DFT results

| compound | symmetry | system | method | computed band gap [eV] |
|---|---|---|---|---|
| AsCuZn | P-3m1 | (0001) slab, 7.2 Å thin film | hybrid DFT (HSE06) | 0.00 |
| Ga4HgSb4Te | R3m | - | DFT (LDA) | 0.00 |